Simulation summary

4H-carborundum, complex formed by antisite Si on the C sublattice and a missing C atom, on the hexagonal site of C and the quasi-cubic site of C, net spin 1 μB at charge +1 and 0 μB at charge 0, in a metastable form at charge +1 by HISS + one-dimensional multiphonon theory with HSE06 coupling (remark: other routes probably dominate; such values missed their lab check badly, and real capture can be far faster) => direct MPE electron capture cross section at 300 K (initial charge +1) 5.2e-21 cm²
rhenium cluster (n = 2) on a bare GaAs(110) substrate, lowest form found, unreacted with the surface by HSE06+D3(BJ)//r²SCAN+rVV10 (remark: the same calculation in r2SCAN+rVV10 missed its lab check; may include a change of the surface itself; an atom lies within the surface; rests on an intact structure that is metastable against reacting with the surface; the flat form isn't level) => per-atom dissociation energy of the supported cluster into isolated adatoms 0.71 eV, detachment energy of one atom to an isolated adatom 1.42 eV, average binding energy per atom of the supported cluster, free-atom reference (positive = bound) 4.16 eV